Calculations on rhombohedral Mg₃AlGaSe₆ (magnesium aluminum gallium selenide) (R3m) (+1.5% uniaxial strain along [1-100]) with r2SCAN+D3(BJ) yield an energy relative to the unstrained cell of 0.880 meV/atom and a uniaxial stress, positive in tension of 0.778 GPa. Calculations on monoclinic Cs₅H₃F₂ (C2/m) (+2.4% biaxial strain in the (001) plane, other dimensions held) with GGA-PBEsol yield an energy relative to the unstrained cell of 3.510 meV/atom and a mean in-plane stress, positive in tension of 0.773 GPa. With r²SCAN, we obtain for orthorhombic BeHF (I2₁2₁2₁) (-1% biaxial strain in the (100) plane) an energy relative to the unstrained cell of 0.463 meV/atom and a mean in-plane stress, positive in tension of -0.727 GPa. With r²SCAN, we obtain for trigonal LiRhS₂ (lithium rhodium sulfide) (P3̄m1) (+3% shear strain between [0001] and [1-100]) an energy relative to the unstrained cell of 1.404 meV/atom and a shear stress of 0.947 GPa. Calculations on hexagonal SiC (P6̄m2) (-2% uniaxial strain along [0001]) with rev-vdW-DF2 yield an energy relative to the unstrained cell of 0.721 meV/atom and a uniaxial stress, positive in tension of -0.705 GPa. Calculations on rhombohedral AgAlS₂ (silver aluminum sulfide) (R3̄m) (+2% biaxial strain in the (0001) plane) with rev-vdW-DF2 yield an energy relative to the unstrained cell of 6.164 meV/atom and a mean in-plane stress, positive in tension of 2.516 GPa. With r2SCAN+D3(BJ), we obtain for Cs2La2SSe3 (P3m1) (+1.5% biaxial strain in the (0001) plane) an energy relative to the unstrained cell of 3.474 meV/atom and a mean in-plane stress, positive in tension of 1.049 GPa. With rVV10, we obtain for AgNCO (P21/m) (-3% uniaxial strain along [100]) an energy relative to the unstrained cell of 1.188 meV/atom and a uniaxial stress, positive in tension of -0.905 GPa. Calculations on rhombohedral ordered IrPTe₀.₇₅S₀.₂₅ (R3) (-1.5% biaxial strain in the (0001) plane) with MACE-MPA-0 (machine-learned potential) yield an energy relative to the unstrained cell of 7.940 meV/atom and a mean in-plane stress, positive in tension of -4.766 GPa. Calculations on tetragonal BaYSe₂F (P4/mmm) (-3% biaxial strain in the (001) plane, other dimensions held) with PET-MAD-S 1.6 (machine-learned potential) yield an energy relative to the unstrained cell of 25.12 meV/atom and a mean in-plane stress, positive in tension of -5.213 GPa. With r²SCAN, we obtain for cubic LiZnP (lithium zinc phosphide) (F4̄3m) (-3% biaxial strain in the (111) plane, other dimensions held) an energy relative to the unstrained cell of 17.97 meV/atom and a mean in-plane stress, positive in tension of -6.166 GPa. Calculations on tetragonal InAl₂BN₄ (P4̄2m) (+1% biaxial strain in the (001) plane) with MS2 yield an energy relative to the unstrained cell of 2.013 meV/atom and a mean in-plane stress, positive in tension of 3.254 GPa. With HSE12s, we obtain for monoclinic RbTlCuAuI₄ (C2) (+1% uniaxial strain along [100]) an energy relative to the unstrained cell of 0.173 meV/atom and a uniaxial stress, positive in tension of 0.145 GPa. With SevenNet-l3i5 (machine-learned potential), we obtain for cubic Ba₃InO (barium indium oxide) (Pm3̄m) (+3% biaxial strain in the (001) plane, other dimensions held) an energy relative to the unstrained cell of 10.38 meV/atom and a mean in-plane stress, positive in tension of 1.458 GPa. Calculations on trigonal InAlWO₆ (indium aluminum tungsten oxide) (P3̄1c) (+2% biaxial strain in the (0001) plane) with r²SCAN yield an energy relative to the unstrained cell of 10.53 meV/atom and a mean in-plane stress, positive in tension of 7.562 GPa. With PET-OMAD-S+D3(BJ) (machine-learned potential), we obtain for wurtzite ZnO (P63mc) (+1% uniaxial strain along [1-100]) an energy relative to the unstrained cell of 0.361 meV/atom and a uniaxial stress, positive in tension of 1.034 GPa. Calculations on trigonal ordered Sc₀.₂₅Ga₀.₂₅Al₀.₅N (P3m1) (-1% uniaxial strain along [0001]) with PET-OMat-S (machine-learned potential) yield an energy relative to the unstrained cell of 0.931 meV/atom and a uniaxial stress, positive in tension of -2.446 GPa. Calculations on monoclinic InTaO₄ (-0.5% biaxial strain in the (001) plane) with PET-OMat-S (machine-learned potential) yield an energy relative to the unstrained cell of 0.514 meV/atom and a mean in-plane stress, positive in tension of -1.318 GPa. With r²SCAN, we obtain for cubic Ba₂GaNbO₆ (barium gallium niobium oxide) (Fm3̄m) (-3% biaxial strain in the (111) plane) an energy relative to the unstrained cell of 28.84 meV/atom and a mean in-plane stress, positive in tension of -12.29 GPa. With r²SCAN, we obtain for monoclinic CuCd₂InSe₄ (copper cadmium indium selenide) (Cm) (+2% biaxial strain in the (010) plane, other dimensions held) an energy relative to the unstrained cell of 7.854 meV/atom and a mean in-plane stress, positive in tension of 2.246 GPa. Calculations on sphalerite (ZnS) (+1% uniaxial strain along [001]) with r2SCAN+D4 yield an energy relative to the unstrained cell of 0.362 meV/atom and a uniaxial stress, positive in tension of 0.607 GPa. Calculations on Cs3KAu2AsP (Pm) (-1% biaxial strain in the (001) plane) with r²SCAN yield an energy relative to the unstrained cell of 0.392 meV/atom and a mean in-plane stress, positive in tension of -0.184 GPa. Calculations on RbGaH4 (F-43m) (+1% biaxial strain in the (111) plane, other dimensions held) with GGA-PBEsol yield an energy relative to the unstrained cell of 0.247 meV/atom and a mean in-plane stress, positive in tension of 0.227 GPa. Calculations on rhombohedral LaGaO₃ (+2.4% biaxial strain in the (0001) plane) with PET-OMat-S (machine-learned potential) yield an energy relative to the unstrained cell of 14.27 meV/atom and a mean in-plane stress, positive in tension of 7.622 GPa.